First-principles data

When orthorhombic LiAg₂Cl₃ (lithium silver chloride) (Cmcm) is calculated with DFT-PBEsol (remark: doubtful: it relaxed to a cell whose proportions differ from the given one's by over 8%), the Poisson's ratio (Hill average) is 0.421, the longitudinal speed of sound in a polycrystal is 3.506 km/s, the transverse speed of sound in a polycrystal is 1.296 km/s and the elastic Debye temperature is 163.4 K.
When triclinic C₁₂H₁₂N₂Te₂ (P1̄) (at 6 GPa) is calculated with r2SCAN+rVV10, the hole mass (harmonic mean over directions) is 0.762 m_e.
When ludlockite PbFe₄As₁₀O₂₂ (-0.5% biaxial strain in the (001) plane) is calculated with rVV10 (remark: not the ground state), the largest spin moment on one atom is 3.921 μB, the energy relative to the unstrained cell is 0.159 meV/atom and the mean in-plane stress, positive in tension is -0.316 GPa.
We ran optB86b-vdW on tetragonal USn intermetallic (I4₁/amd) and found that its density of states within about 0.2 eV of the Fermi level is 2.306 states/eV per atom, its mean Fermi velocity is 1.595 10⁵ m/s, its spin polarisation near the Fermi level is 60.52 %, its largest spin moment on one atom is 2.241 μB and its energy relative to the P4/mmm structure is -25.14 meV/atom.